Computed values

Y2O3 in Pbcn; r2SCAN meta-GGA; mass density 5.32 g/cm³; cohesive energy per atom 7.16 eV/atom; vs experiment: Y2O3 (Ia-3): cohesive energy = 7.257 eV per atom (heats of formation); Y2O3 (cubic, Ia-3): density = 5.03 g/cm³ (theoretical density)